Relaxed structures from a DFT study of CHCOH adsorbed on Rh(100)

They can include metastable forms and reference structures, such as a clean host or a free molecule. Learned potentials proposed many of the starting structures, and made any amorphous part.

A slab (C2H2ORh80), relaxed in rev-vdW-DF2 with the first 48 atoms held:
85
Lattice="10.7803 0 0 0 10.7803 0 0 0 22.5" pbc="T T F"
Rh 0 0 6
Rh 2.695 0 6
Rh 5.39 0 6
Rh 8.085 0 6
Rh 0 2.695 6
Rh 2.695 2.695 6
Rh 5.39 2.695 6
Rh 8.085 2.695 6
Rh 0 5.39 6
Rh 2.695 5.39 6
Rh 5.39 5.39 6
Rh 8.085 5.39 6
Rh 0 8.085 6
Rh 2.695 8.085 6
Rh 5.39 8.085 6
Rh 8.085 8.085 6
Rh 1.347 1.347 7.906
Rh 4.043 1.347 7.906
Rh 6.738 1.347 7.906
Rh 9.433 1.347 7.906
Rh 1.347 4.043 7.906
Rh 4.043 4.043 7.906
Rh 6.738 4.043 7.906
Rh 9.433 4.043 7.906
Rh 1.347 6.738 7.906
Rh 4.043 6.738 7.906
Rh 6.738 6.738 7.906
Rh 9.433 6.738 7.906
Rh 1.347 9.433 7.906
Rh 4.043 9.433 7.906
Rh 6.738 9.433 7.906
Rh 9.433 9.433 7.906
Rh 0 0 9.811
Rh 2.695 0 9.811
Rh 5.39 0 9.811
Rh 8.085 0 9.811
Rh 0 2.695 9.811
Rh 2.695 2.695 9.811
Rh 5.39 2.695 9.811
Rh 8.085 2.695 9.811
Rh 0 5.39 9.811
Rh 2.695 5.39 9.811
Rh 5.39 5.39 9.811
Rh 8.085 5.39 9.811
Rh 0 8.085 9.811
Rh 2.695 8.085 9.811
Rh 5.39 8.085 9.811
Rh 8.085 8.085 9.811
Rh 1.347 1.348 11.736
Rh 4.048 1.342 11.726
Rh 9.428 1.342 11.725
Rh 6.738 1.353 11.74
Rh 1.347 4.042 11.729
Rh 4.041 4.043 11.737
Rh 6.738 4.042 11.748
Rh 9.434 4.043 11.737
Rh 1.347 6.741 11.732
Rh 4.05 6.745 11.723
Rh 6.738 6.733 11.74
Rh 9.425 6.745 11.723
Rh 1.347 9.435 11.732
Rh 4.044 9.434 11.73
Rh 6.738 9.433 11.729
Rh 9.431 9.434 11.73
Rh 5.387 0 13.555
Rh 8.088 0 13.555
Rh 0.013 2.688 13.632
Rh 2.682 2.688 13.632
Rh 5.378 2.689 13.555
Rh 8.097 2.689 13.555
Rh 0.012 5.398 13.613
Rh 2.683 5.398 13.613
Rh 5.385 5.397 13.556
Rh 8.091 5.397 13.556
Rh 2.699 8.094 13.551
Rh 5.386 8.085 13.555
Rh 8.09 8.085 13.555
Rh 10.776 8.094 13.551
Rh 2.702 10.771 13.552
Rh 10.773 10.77 13.552
C 1.348 3.335 15.063
C 1.35 4.765 15.079
H 1.349 2.786 16.019
H 1.353 6.359 16.13
O 1.348 5.392 16.286

A slab (C2H2ORh80), relaxed in rev-vdW-DF2 with the first 48 atoms held:
85
Lattice="10.7803 0 0 0 10.7803 0 0 0 22.5" pbc="T T F"
Rh 0 0 6
Rh 2.695 0 6
Rh 5.39 0 6
Rh 8.085 0 6
Rh 0 2.695 6
Rh 2.695 2.695 6
Rh 5.39 2.695 6
Rh 8.085 2.695 6
Rh 0 5.39 6
Rh 2.695 5.39 6
Rh 5.39 5.39 6
Rh 8.085 5.39 6
Rh 0 8.085 6
Rh 2.695 8.085 6
Rh 5.39 8.085 6
Rh 8.085 8.085 6
Rh 1.347 1.347 7.906
Rh 4.043 1.347 7.906
Rh 6.738 1.347 7.906
Rh 9.433 1.347 7.906
Rh 1.347 4.043 7.906
Rh 4.043 4.043 7.906
Rh 6.738 4.043 7.906
Rh 9.433 4.043 7.906
Rh 1.347 6.738 7.906
Rh 4.043 6.738 7.906
Rh 6.738 6.738 7.906
Rh 9.433 6.738 7.906
Rh 1.347 9.433 7.906
Rh 4.043 9.433 7.906
Rh 6.738 9.433 7.906
Rh 9.433 9.433 7.906
Rh 0 0 9.811
Rh 2.695 0 9.811
Rh 5.39 0 9.811
Rh 8.085 0 9.811
Rh 0 2.695 9.811
Rh 2.695 2.695 9.811
Rh 5.39 2.695 9.811
Rh 8.085 2.695 9.811
Rh 0 5.39 9.811
Rh 2.695 5.39 9.811
Rh 5.39 5.39 9.811
Rh 8.085 5.39 9.811
Rh 0 8.085 9.811
Rh 2.695 8.085 9.811
Rh 5.39 8.085 9.811
Rh 8.085 8.085 9.811
Rh 1.342 1.342 11.725
Rh 4.043 1.349 11.737
Rh 6.745 1.34 11.723
Rh 9.433 1.346 11.73
Rh 1.347 4.043 11.736
Rh 4.041 4.043 11.729
Rh 6.74 4.042 11.732
Rh 9.435 4.043 11.732
Rh 1.342 6.743 11.725
Rh 4.042 6.736 11.737
Rh 6.745 6.745 11.724
Rh 9.433 6.739 11.73
Rh 1.353 9.433 11.739
Rh 4.042 9.433 11.748
Rh 6.733 9.433 11.739
Rh 9.432 9.433 11.729
Rh 0 0.003 13.554
Rh 2.688 0.012 13.555
Rh 5.397 0.005 13.556
Rh 8.085 0.004 13.555
Rh 2.687 2.708 13.631
Rh 5.397 2.708 13.613
Rh 8.094 2.691 13.551
Rh 10.77 2.688 13.552
Rh 2.688 5.377 13.631
Rh 5.397 5.377 13.613
Rh 8.094 5.394 13.551
Rh 10.77 5.397 13.552
Rh 0 8.082 13.554
Rh 2.688 8.073 13.555
Rh 5.396 8.079 13.556
Rh 8.085 8.081 13.555
C 3.332 4.043 15.063
C 4.761 4.041 15.08
H 2.783 4.044 16.019
H 6.353 4.041 16.132
O 5.386 4.041 16.287

A slab (C2H2ORh80), relaxed in rev-vdW-DF2 with the first 48 atoms held:
85
Lattice="10.7803 0 0 0 10.7803 0 0 0 22.5" pbc="T T F"
Rh 0 0 6
Rh 2.695 0 6
Rh 5.39 0 6
Rh 8.085 0 6
Rh 0 2.695 6
Rh 2.695 2.695 6
Rh 5.39 2.695 6
Rh 8.085 2.695 6
Rh 0 5.39 6
Rh 2.695 5.39 6
Rh 5.39 5.39 6
Rh 8.085 5.39 6
Rh 0 8.085 6
Rh 2.695 8.085 6
Rh 5.39 8.085 6
Rh 8.085 8.085 6
Rh 1.347 1.347 7.906
Rh 4.043 1.347 7.906
Rh 6.738 1.347 7.906
Rh 9.433 1.347 7.906
Rh 1.347 4.043 7.906
Rh 4.043 4.043 7.906
Rh 6.738 4.043 7.906
Rh 9.433 4.043 7.906
Rh 1.347 6.738 7.906
Rh 4.043 6.738 7.906
Rh 6.738 6.738 7.906
Rh 9.433 6.738 7.906
Rh 1.347 9.433 7.906
Rh 4.043 9.433 7.906
Rh 6.738 9.433 7.906
Rh 9.433 9.433 7.906
Rh 0 0 9.811
Rh 2.695 0 9.811
Rh 5.39 0 9.811
Rh 8.085 0 9.811
Rh 0 2.695 9.811
Rh 2.695 2.695 9.811
Rh 5.39 2.695 9.811
Rh 8.085 2.695 9.811
Rh 0 5.39 9.811
Rh 2.695 5.39 9.811
Rh 5.39 5.39 9.811
Rh 8.085 5.39 9.811
Rh 0 8.085 9.811
Rh 2.695 8.085 9.811
Rh 5.39 8.085 9.811
Rh 8.085 8.085 9.811
Rh 4.043 1.343 11.739
Rh 1.355 1.355 11.723
Rh 6.73 1.355 11.723
Rh 9.433 1.351 11.732
Rh 1.349 4.043 11.73
Rh 4.042 4.042 11.729
Rh 6.736 4.043 11.73
Rh 9.433 4.045 11.732
Rh 1.352 6.732 11.726
Rh 4.042 6.743 11.74
Rh 6.732 6.732 11.726
Rh 9.433 6.738 11.737
Rh 1.346 9.433 11.737
Rh 4.042 9.432 11.748
Rh 6.739 9.433 11.737
Rh 9.433 9.431 11.729
Rh 2.689 0.006 13.556
Rh 5.395 0.006 13.556
Rh 8.098 0.008 13.613
Rh 10.768 0.008 13.612
Rh 0.004 2.704 13.551
Rh 2.69 2.695 13.555
Rh 5.394 2.695 13.555
Rh 8.081 2.704 13.551
Rh 0.007 5.38 13.552
Rh 2.692 5.39 13.555
Rh 5.393 5.39 13.555
Rh 8.078 5.38 13.552
Rh 2.683 8.079 13.556
Rh 5.401 8.079 13.556
Rh 8.098 8.079 13.632
Rh 10.766 8.079 13.632
C 9.432 8.727 15.064
C 9.435 10.156 15.079
H 9.43 8.18 16.021
H 9.442 0.971 16.127
O 9.438 0.004 16.285
